Calculated properties

Within DFT-HSE06, substitutional tungsten on the tantalum site (site 2 of 2) in C3 Si2 Ta1 [Cm, #8] (on 1 of 6 sublattice sites) (remark: doubtful: it includes the strain energy of another functional's geometry) is found to have a substitution energy of 1.20 eV.

Substitutional carbon on the nitrogen site (site 2 of 4) in N3 Ti2 Zr1 [P3̄m1, #164] (on 1 of 24 sublattice sites) was studied in AM05 (remark: doubtful: it includes the strain energy of another functional's geometry), where its substitution energy equals 2.12 eV.

Substitutional bromine on the iron site (4-fold site) in Fe3 O4 [Fd3̄m, #227] (on 1 of 12 sublattice sites) was studied in DFT-HSE06 (remark: doubtful: it includes the strain energy of another functional's geometry), where its substitution energy equals 4.03 eV.

Substitutional gallium on the germanium site (next to 2 Ni and 1 Pt) in Ge4 Ni1 Pt1 Zr2 [Pm, #6] (on 1 of 16 sublattice sites) was studied in DFT-HSE06 (remark: doubtful: it includes the strain energy of another functional's geometry), where its substitution energy equals -0.27 eV.

Pt substituting for Pd (4-fold site) in Co3Pd2CuSe8 [R3m] (1 in 4) was studied in r²SCAN+SOC (remark: doubtful: it includes the strain energy of another functional's geometry), where its substitution energy equals 0.34 eV.

Within DFT-HSE06, substitutional cobalt on the palladium site (next to 7 Ge and 1 Pd) in Ge4 Pd3 [R3̄m, #166] (on 1 of 12 sublattice sites) is found to have a substitution energy of 0.87 eV.

Within DFT (LDA), Ga substituting for Cd in chalcopyrite CdSnAs2 [I-42d] (1 in 8) (remark: doubtful: it includes the strain energy of another functional's geometry) is found to have a substitution energy of -0.08 eV.

Substitutional aluminum on the zinc site (site 1 of 2) in Cd1 Se3 Zn2 [P3m1, #156] (on 1 of 8 sublattice sites) was studied in DFT-r2SCAN, where its substitution energy equals 0.98 eV.